Simulation summary

At the HSE06 (partly with r2SCAN force constants) + T-matrix and Boltzmann transport level, an Au-on-Si substitution (AuSi) in 4H-carborundum (polytype 4H, Si h-site, defect charge -1, spin 2S = 2, no carrier-phonon scattering, orientational average) (remark: the same calculation in r2SCAN missed its lab check on dopants that give free carriers; the defect's scattering is probably a little low; leaves out scattering by the defect's spin or reorientation; rough, as it's largely extrapolated to long waves; from a small supercell, whose images affect the defect strongly; the force constants are rough) shows a 300 K lattice thermal conductivity at a defect density of 1E21 cm-3 of 25.5 W/(m·K).